Task: estimate the HSE06-D3(BJ)//r2SCAN+rVV10 result for the reaction O-H* + WF6 → O-WF5* + HF (first ligand exchange) on amorphous SiO2 surface with 4.1 OH groups per square nanometer (1.45 nm² surface cell) (remark: r2SCAN+rVV10 missed its lab check on barriers; one patch of a glass that a learned potential made).
Answer: intrinsic activation energy (adsorbed state to transition state) 0.72 eV, energy of the transition state with respect to the infinitely separated reactants 0.07 eV, reverse energy barrier from the product state before desorption 0.48 eV and overall ΔE‡ including the desorption step (greatest rise from any state to any that follows it) 0.75 eV

Task: estimate the rev-vdW-DF2//r2SCAN+rVV10 result for the reaction C2H5S2* → C2H4S + S* + H* at a full inhibitor layer of 1,2-ethanedithiol (bound by ethanedithiol + NH2* → C2H5S2* + NH3; 3.4 per nm²) on a-Si3N4 surface bearing 4.3 NH2 groups and 4.3 NH groups per nm² (1.16 nm² surface unit cell) (remark: r2SCAN+rVV10 missed its lab check on layers' densities and losses; its edge-sharing tetrahedra may be unusually reactive; one patch of a glass that a learned potential made; other bonds change too; the reference surface relaxed to a lower form; the slab has a lower form).
Answer: energy barrier 2.08 eV, reaction energy with products adsorbed 0.89 eV, reaction energy to the separated products 1.43 eV and by-product desorption energy 0.54 eV

Task: estimate the r2SCAN+rVV10 result for the reaction Al(CH3)3(g) → Al(CH3)2* + CH3* (dissociative adsorption; Al(CH3)2 goes to the C atom and CH3 to the Si atom) at an atom of a step's edge and a top atom bonded to it (bare Si and bare C) on stepped (000-1) surface of 4H-SiC (bilayer step height), all other surface sites capped by H (surface cell area 2.62 nm²) (remark: this method missed its lab check on barriers; no saddle was found; the barrier from the intact adsorbed state is unknown).
Answer: activation energy from the start of the reaction path 0.00 eV

Task: estimate the HSE06-D3(BJ)//r2SCAN+rVV10 result for the reaction SiHCl3(g) → SiCl3* + H* (dissociative adsorption; SiCl3 goes to the Ge atom and H to the Si atom) at neighbouring atoms of two dimers in one row (bare Si and bare Ge) on clean Si(001)-2×1 (2.36 nm² cell) (remark: r2SCAN+rVV10 missed its lab check on barriers; the path was followed in a higher electronic state).
Answer: ΔE‡ (from the adsorbed state) 0.46 eV, TS energy vs. separated reactants -0.14 eV, barrier for the reverse reaction 2.03 eV and overall activation energy, largest rise from any state to a later one 0.46 eV

Q: What does rev-vdW-DF2//r2SCAN+rVV10 give for the reaction TaCl5 → TaCl4* + Cl* (dissociative adsorption) on uncovered Ir(111) surface (surface cell area 1.02 nm²) (remark: r2SCAN+rVV10 missed its lab check on barriers)?
A: The ΔE‡ (from the adsorbed state) is 0.25 eV, the TS energy vs. separated reactants is -1.98 eV and the barrier for the reverse reaction is 0.37 eV.

Q: What does optB88-vdW//r2SCAN+rVV10 give for the reaction O-H* + Hf(NEtMe)4 → O-Hf(NEtMe)3* + HNEtMe (Hf(NEtMe)4 = tetrakis(ethylmethylamido)hafnium) at a full inhibitor layer of (dimethylamino)trimethylsilane (bound by SiMe3(NMe2) + H* → SiC3H9* + C2H7N; 2.5 per nm²), less one molecule per cell, on OH-terminated amorphous HfO2 (6.7 OH nm⁻²) (1.19 nm² surface unit cell) (remark: not checked against measurements; crowded by its periodic images; one patch of a glass that a learned potential made; the top may be a constrained point on the way into the layer)?
A: The barrier height measured from the adsorbed state is 0.81 eV.

Q: What does rev-vdW-DF2//r2SCAN+rVV10 give for the reaction MeSH → SMe* + H* (by S-H scission; MeSH = methanethiol) on OH-terminated amorphous Al2O3 (7.2 OH nm⁻²) (1.11 nm² surface unit cell) (remark: r2SCAN+rVV10 missed its lab check on barriers; one patch of a glass that a learned potential made; the slab has a lower form)?
A: The barrier height measured from the adsorbed state is 0.76 eV and the apparent activation energy relative to the separated reactants is 0.02 eV.

Q: What does ωB97M-V//r2SCAN+rVV10 give for the reaction Si-H* + Si2H6 → Si-SiH2(SiH3)* + H2 on Si(110), with one H on each top Si atom (1.25 nm² cell) (remark: r2SCAN+rVV10 missed its lab check on barriers)?
A: The barrier height measured from the adsorbed state is 2.90 eV and the apparent activation energy relative to the separated reactants is 2.60 eV.

Task: estimate the HSE06-D3(BJ)//r2SCAN+rVV10 result for the reaction Ru(EtCp)2 → Ru(EtCp)* + EtCp* (Ru(EtCp)2 = bis(ethylcyclopentadienyl)ruthenium) on wz-CoO(0001) with 5.7 bridging OH nm⁻², as a model of the native oxide on cobalt (1.40 nm² surface unit cell) (remark: r2SCAN+rVV10 missed its lab check on barriers; a lower path may exist; the saddle covers only part of the step).
Answer: barrier height measured from the adsorbed state 2.61 eV and apparent activation energy relative to the separated reactants 1.61 eV

Task: estimate the rev-vdW-DF2//r2SCAN+rVV10 result for the reaction Hf(NEtMe)4 → Hf(NEtMe)3* + NEtMe* (Hf(NEtMe)4 = tetrakis(ethylmethylamido)hafnium) at a full inhibitor layer of butanethiol (bound by BuSH → C4H9* + S* + ½ H2; 2.7 per nm²) on bare W(110) slab (1.48 nm² surface unit cell) (remark: not checked against measurements; its electronic state is in doubt; the inhibitors move aside, over an unknown barrier).
Answer: barrier height measured from the adsorbed state 2.36 eV

Task: estimate the rev-vdW-DF2 on r2SCAN+rVV10 geometries result for the reaction Si-O + H2O → Si-OH + H-O of one molecule with one Si-O bond in Y2Si2O7 with an amorphous structure (at one 1.57 Å bond of the attacked SiO4 unit, selected for low transition-state energy, the leaving O bridging 1 Si and 1 Y at an angle of 139°) (remark: barely checked against measurements; a learned potential made the glass; other bonds change too; probably about 0.2 eV too low, to judge by coupled cluster on molecules; the search is unsure in glasses with a metal; the highest of 2 saddles; includes the molecule's move from another atom, where it may react more easily; the attacked bond doesn't fully break; a higher saddle may lie on the way).
Answer: energy barrier relative to the most stable pre-reaction complex at the bond 0.97 eV

Task: estimate the r2SCAN+rVV10 result for the reaction SiH2Cl2(g) → SiHCl2* + H* (dissociative adsorption) at the two atoms of one dimer (bare Si and bare Si) on Si0.25Ge0.75 (001) surface, 2×1 reconstruction, no adsorbates (surface cell area 2.51 nm²) (remark: this method missed its lab check on barriers; one random arrangement of the alloy).
Answer: ΔE‡ (from the adsorbed state) 0.18 eV, TS energy vs. separated reactants -0.22 eV, barrier for the reverse reaction 2.12 eV and overall activation energy, largest rise from any state to a later one 0.18 eV

Q: What does rev-vdW-DF2//r2SCAN+rVV10 give for the reaction GeH4(g) → GeH3* + H* (dissociative adsorption) at the two atoms of one dimer (bare Si and bare Si) on bare Si(001)-2×1 surface with one P atom buried just below the reaction site (surface cell area 2.36 nm²) (remark: r2SCAN+rVV10 missed its lab check on barriers)?
A: The ΔE‡ (from the adsorbed state) is 0.35 eV, the TS energy vs. separated reactants is 0.01 eV and the barrier for the reverse reaction is 2.19 eV.

Task: estimate the HSE06-D3(BJ)//r2SCAN+rVV10 with a ωB97M-V cluster correction result for the etch step (*Ge)(*GeH)2GeH + H2O(g) + H2O(g) → (*Ge)(*GeH)2Ge(OH) + H2(g) + H2O(g) (H2O replacing H, with a second H2O as the proton's relay) on (110)-oriented germanium in which every top surface atom carries one H atom (1.36 nm² supercell) (remark: r2SCAN+rVV10 missed its lab check on barriers).
Answer: barrier height ΔE‡ above the adsorbed pre-reaction complex 2.03 eV, E_TS (relative to separated reactants) 1.57 eV and backward activation energy E_a,b (adsorbed products as reference) 1.94 eV

Task: estimate the RPBE//r2SCAN+rVV10 result for the etch step *Ga + *OH + HF(g) + HF(g) → *Ga-F + HF(g) + H2O(g) (HF turning OH into H2O, with a second HF as the proton's relay) on GaN(10-10), with one OH on each top Ga and one H on each top N (0.99 nm² cell) (remark: not checked against measurements; a higher saddle may lie on the way; the saddle covers only a later part of the step).
Answer: activation energy relative to the start of the reaction path 0.30 eV, E_TS (relative to separated reactants) -0.42 eV and effective activation energy E_a,eff (largest rise from any state to any subsequent state, desorption included) 0.40 eV

Task: estimate the rev-vdW-DF2//r2SCAN+rVV10 result for the reaction S (adatom) + Ge (top layer) → S (top layer) + Ge (adatom) (an adatom's exchange into the top layer) on clean 2×1 Si(001) with all top-layer sites occupied by germanium (surface cell area 2.36 nm²) (remark: not checked against measurements; a spin crossing wasn't calculated; its electronic state is in doubt).
Answer: energy barrier 0.74 eV and barrier for the reverse reaction 1.41 eV